Computed values

Cu3V2MnO6 in C2/m by DFT (r2SCAN) -> net moment 0.67 μB/atom
FeZn3O4 in Pmn21 by PBE+U -> net moment 0.50 μB/atom
HfFe2CaO6 in R32, external pressure of 1.5 GPa by DFT (PBE) -> net moment 0.59 μB/atom
CoSi in P4/mmm by DFT (PBEsol) -> net moment 0.22 μB/atom
V3LiRb2F12 in R-3m by PBE+U -> net moment 0.33 μB/atom
MnFe2Co4Ni5 in Pmmm, +3.6% uniaxial strain along [001] by r2SCAN+rVV10 -> net moment 1.62 μB/atom
Pd3Fe in Pm-3m, using the FeNi3 cell parameters by DFT (PBEsol) -> net moment 0.93 μB/atom; vs lab value: unstrained Pd3Fe (Cu3Au type, Pm-3m): saturation moment per atom = 1.1 μB (polycrystal, atomically ordered, extrapolated to 0 K, magnetisation)
V2WNbO8 in Cmm2, ferromagnetic by DFT (PBEsol) -> net moment 0.22 μB/atom